YGa₃As₂N₂ (Pmm2) | r2SCAN meta-GGA | electronic DOS in a window of about ±0.4 eV centered on the Fermi energy 0.106 states/eV per atom | E_mix (ref. YGa₃N₄ and YGa₃As₄, both Pmm2) 116.6 meV/atom
Y2Mn3NiSi4 (P-4m2) | DFT (PBEsol) | electronic DOS in a window of about ±0.4 eV centered on the Fermi energy 0.639 states/eV per atom | degree of spin polarisation around EF -2.36 % | maximum site-projected spin moment 2.018 μ_B
Ti₃Cu₂Al (P4/mmm) | HSE06 hybrid DFT | electronic DOS in a window of about ±0.4 eV centered on the Fermi energy 0.756 states/eV per atom
CaLaPt4Sn2 (P-6m2), Cd substituting for Sn, 1 in 8 | r²SCAN+D3(BJ)-ATM | electronic DOS in a window of about ±0.4 eV centered on the Fermi energy 0.456 states/eV per atom
Ti₆ZnTe₂ (P-62m), neutral Ti vacancy (V(Ti)) (11-fold site), 27-atom cell | HSE06 hybrid DFT | electronic DOS in a window of about ±0.4 eV centered on the Fermi energy 0.419 states/eV per atom
V₃Cr₄ (R-3) | r²SCAN+rVV10 | electronic DOS in a window of about ±0.4 eV centered on the Fermi energy 0.842 states/eV per atom
Ba₂SrGa (P4/mmm), substitutional La on the Ba site (La(Ba)), 1 in 16 | r²SCAN+SOC | electronic DOS in a window of about ±0.4 eV centered on the Fermi energy 0.971 states/eV per atom
YAg₂Si₂ (I4/mmm), substitutional Ti on the Y site (Ti(Y)), 1 in 5 | DFT (PBEsol) | electronic DOS in a window of about ±0.4 eV centered on the Fermi energy 0.290 states/eV per atom | degree of spin polarisation around EF 2.79 % | maximum site-projected spin moment 0.192 μ_B
TaCo2Al (Fm-3m), Re substituting for Ta, 1 in 8 | AM05 | electronic DOS in a window of about ±0.4 eV centered on the Fermi energy 0.720 states/eV per atom | degree of spin polarisation around EF -15.75 % | total magnetization of the cell 15.32 μ_B | maximum site-projected spin moment 0.993 μ_B
AgCu₂GaS₄ (Pmn2₁) | r²SCAN+SOC | electronic DOS in a window of about ±0.4 eV centered on the Fermi energy 0.661 states/eV per atom
Ti4P3 (I-43d), neutral P interstitial, 28-atom cell | vdW-DF-C09 | electronic DOS in a window of about ±0.4 eV centered on the Fermi energy 0.667 states/eV per atom
Sr2Au3AgAl4 (C222) | HSE06 hybrid DFT | electronic DOS in a window of about ±0.4 eV centered on the Fermi energy 0.401 states/eV per atom
AgInSe₂ (R-3m), substitutional Bi on the Se site (Bi(Se)), 12.5% Bi | WC | electronic DOS in a window of about ±0.4 eV centered on the Fermi energy 0.337 states/eV per atom
La2Zn3AlGe4 (P-4m2), Cd substituting for Zn (5-fold site), 8.33% Cd | HISS | electronic DOS in a window of about ±0.4 eV centered on the Fermi energy 0.279 states/eV per atom
Ta2NbB6 (P-31m), Pb substituting for Ta, 1 in 6 | HISS | electronic DOS in a window of about ±0.4 eV centered on the Fermi energy 0.268 states/eV per atom
Ba₅GaSi₂ (Fmmm), substitutional K on the Ba site (K(Ba)) (13-fold site), 1 in 20 | DFT (PBEsol) | electronic DOS in a window of about ±0.4 eV centered on the Fermi energy 0.903 states/eV per atom
γ-TiCu (P4/nmm), Li substituting for Cu, 1 in 16 | r2SCAN meta-GGA | electronic DOS in a window of about ±0.4 eV centered on the Fermi energy 0.569 states/eV per atom
ScSe₅ (Cmcm) | HSE12s (remark: doubtful) | electronic DOS in a window of about ±0.4 eV centered on the Fermi energy 0.249 states/eV per atom
Mn2Fe2CoNi11 (Pmmm), Cu substituting for Fe, 1 in 4 | r2SCAN meta-GGA | electronic DOS in a window of about ±0.4 eV centered on the Fermi energy 0.626 states/eV per atom | degree of spin polarisation around EF -47.28 % | total magnetization of the cell 40.95 μ_B | maximum site-projected spin moment 3.470 μ_B
NbFe2 (Fd-3m), neutral Nb vacancy, 24-atom cell | optB88-vdW | electronic DOS in a window of about ±0.4 eV centered on the Fermi energy 1.233 states/eV per atom | degree of spin polarisation around EF -1.81 % | total magnetization of the cell 22.67 μ_B | maximum site-projected spin moment 1.712 μ_B
MoRh₂ (Pnma), substitutional Pt on the Rh site (Pt(Rh)) (site 1 of 2), 1 in 16 | HSE06 hybrid DFT | electronic DOS in a window of about ±0.4 eV centered on the Fermi energy 0.506 states/eV per atom
Ca₂LaSe₃ (P-3m1), substitutional Br on the Se site (Br(Se)) (next to 3 Ca and 3 La), 1 in 12 | DFT (PBEsol) | electronic DOS in a window of about ±0.4 eV centered on the Fermi energy 0.314 states/eV per atom
Ti5NbAl2C4 (P3m1), neutral Nb vacancy, 48-atom cell | HSE06 hybrid DFT | electronic DOS in a window of about ±0.4 eV centered on the Fermi energy 0.253 states/eV per atom
AgIn₃Sn₂S₈ (R3m), substitutional Bi on the Sn site (Bi(Sn)) (6-fold site), 1 in 4 | r2SCAN meta-GGA | electronic DOS in a window of about ±0.4 eV centered on the Fermi energy 0.065 states/eV per atom
Mo₃N₂ (R-3m), substitutional C on the N site (C(N)), 1 in 14 | HSE06 hybrid DFT | electronic DOS in a window of about ±0.4 eV centered on the Fermi energy 0.361 states/eV per atom
NbNi₅ (F-43m), substitutional Mo on the Nb site (Mo(Nb)), 1 in 4 | HSE06 hybrid DFT | electronic DOS in a window of about ±0.4 eV centered on the Fermi energy 0.481 states/eV per atom
Nb₃Cr₃C (Fd-3m), substitutional Mo on the Nb site (Mo(Nb)), 1 in 12 | r2SCAN meta-GGA | electronic DOS in a window of about ±0.4 eV centered on the Fermi energy 0.766 states/eV per atom
CrCu3Se4 (P-43m), Ga substituting for Cr, 1 in 4 | r²SCAN+rVV10 | electronic DOS in a window of about ±0.4 eV centered on the Fermi energy 0.553 states/eV per atom | degree of spin polarisation around EF 22.45 % | total magnetization of the cell 2.305 μ_B | maximum site-projected spin moment 1.780 μ_B
BaZnGa₂Al (I-4m2), neutral antisite Al on the Ga sublattice (Al(Ga)), 25-atom cell | r²SCAN+D3(BJ)+SOC | electronic DOS in a window of about ±0.4 eV centered on the Fermi energy 0.319 states/eV per atom
Sr₂Rh₄Ga₃Sn (P-4m2), neutral antisite Sn on the Ga sublattice (Sn(Ga)) (4-fold site), 30-atom cell | DFT (PBEsol) | electronic DOS in a window of about ±0.4 eV centered on the Fermi energy 0.467 states/eV per atom
CaCuPtGe₂ (I-4m2), substitutional Hf on the Ca site (Hf(Ca)), 1 in 5 | optB88-vdW | electronic DOS in a window of about ±0.4 eV centered on the Fermi energy 0.431 states/eV per atom
La2PTe (R-3m), I substituting for Te, 1 in 7 | DFT (PBEsol) | electronic DOS in a window of about ±0.4 eV centered on the Fermi energy 0.427 states/eV per atom